First-principles data

| Formula | Space group | System | Method | Remark | Result |
|---|---|---|---|---|---|
| tetragonal La2Ni4SbAs3 | P-4m2 | Si substitutional on Sb, 1 out of 4 | HSE06 | - | density of states N(E) averaged over approximately EF ± 0.4 eV 0.390 states/eV per atom |
| trigonal Zr15TaAu4C8As4 | P3m1 | - | r²SCAN | - | density of states N(E) averaged over approximately EF ± 0.4 eV 0.489 states/eV per atom |
| monoclinic SrAg5Al7 | Cm | neutral vacant Al site (next to 4 Ag, 9 Al and 1 Sr), 26-atom supercell | r²SCAN | - | density of states N(E) averaged over approximately EF ± 0.4 eV 0.287 states/eV per atom |
| monoclinic Ba6Sn3AlIn2 | Cm | - | vdW-DF | - | density of states N(E) averaged over approximately EF ± 0.4 eV 0.504 states/eV per atom |
| SrCu3 | C2/m | - | PBEsol | - | density of states N(E) averaged over approximately EF ± 0.4 eV 0.449 states/eV per atom |
| tetragonal Sr2MgPd4Sb3 | P-4m2 | Bi substitutional on Sb (5-fold site), doped with 6.67% bismuth | PBEsol | - | density of states N(E) averaged over approximately EF ± 0.4 eV 0.431 states/eV per atom |
| V6AlSn | Pm-3 | neutral Sn vacancy, 32-atom cell | HSE06 | - | density of states N(E) averaged over approximately EF ± 0.4 eV 1.038 states/eV per atom |
| orthorhombic Hf2Ir5Pt | Pbam | neutral H interstitial, 32-atom supercell | vdW-DF-cx | - | density of states N(E) averaged over approximately EF ± 0.4 eV 0.542 states/eV per atom |
| uraninite (uranium dioxide) | - | neutral vacant O site, 24-atom supercell | PBEsol | doubtful | density of states N(E) averaged over approximately EF ± 0.4 eV 1.595 states/eV per atom; DOS spin polarization near EF 76.95 % |
| orthorhombic Fe5B2Si | Fmmm | Al substitutional on Si, 1 out of 4 | HSE06 | - | density of states N(E) averaged over approximately EF ± 0.4 eV 0.283 states/eV per atom; DOS spin polarization near EF -34.96 %; total spin moment per cell 48.95 Bohr magnetons; largest local spin magnetic moment μ_spin 2.797 Bohr magnetons |
| cubic ScIrCoGa | F-43m | Zr substitutional on Sc, 1 out of 8 | PBEsol | - | density of states N(E) averaged over approximately EF ± 0.4 eV 0.449 states/eV per atom; largest local spin magnetic moment μ_spin 0.078 Bohr magnetons |
| tetragonal YNb2Al4 | I4/mmm | - | LDA | - | density of states N(E) averaged over approximately EF ± 0.4 eV 0.621 states/eV per atom |
| NiBiSe | P213 | neutral Bi-on-Ni antisite, 24-atom cell | r²SCAN+rVV10 | - | density of states N(E) averaged over approximately EF ± 0.4 eV 0.411 states/eV per atom |
| Ti4SnBiN2 | P-6m2 | Sb substituting for Bi, 1 in 4 | PBEsol | - | density of states N(E) averaged over approximately EF ± 0.4 eV 0.589 states/eV per atom |
| tetragonal CaV2Ga4 | I4/mmm | neutral Ca-on-Ga antisite, 28-atom supercell | HISS | - | density of states N(E) averaged over approximately EF ± 0.4 eV 0.348 states/eV per atom |
| GdPdIn | P31m | - | r²SCAN | - | density of states N(E) averaged over approximately EF ± 0.4 eV 0.570 states/eV per atom; DOS spin polarization near EF -2.35 %; largest local spin magnetic moment μ_spin 7.206 Bohr magnetons |
| rocksalt indium monotelluride | - | As substitutional on In, doped with 12.5% arsenic | HSE06 | doubtful: this method may have relaxed the cell to another structure than the given one | density of states N(E) averaged over approximately EF ± 0.4 eV 0.382 states/eV per atom |
| orthorhombic Pd3Au2Al | Cmmm | Zn substitutional on Pd (13-fold site), doped with 5.56% zinc | r²SCAN+SOC | - | density of states N(E) averaged over approximately EF ± 0.4 eV 0.291 states/eV per atom |
| monoclinic NiZn13 | C2/m | - | HISS | - | density of states N(E) averaged over approximately EF ± 0.4 eV 0.177 states/eV per atom |
| tetragonal TiCo2Al2 | I4/mmm | - | MS1 | - | density of states N(E) averaged over approximately EF ± 0.4 eV 0.761 states/eV per atom; DOS spin polarization near EF -18.92 %; largest local spin magnetic moment μ_spin 1.469 Bohr magnetons |
| orthorhombic RuRhAl12 | Amm2 | neutral N interstitial, 28-atom supercell | vdW-DF-C09 | - | density of states N(E) averaged over approximately EF ± 0.4 eV 0.287 states/eV per atom |
| NbS2 | P-6m2 | - | v2-sregTM | - | density of states N(E) averaged over approximately EF ± 0.4 eV 0.716 states/eV per atom |
| tetragonal ScSbS | P4/nmm | - | r²SCAN-L | doubtful | density of states N(E) averaged over approximately EF ± 0.4 eV 0.072 states/eV per atom |
| Y2Zn6Ge3 | P31m | neutral Ge vacancy, 33-atom cell | r²SCAN | - | density of states N(E) averaged over approximately EF ± 0.4 eV 0.243 states/eV per atom |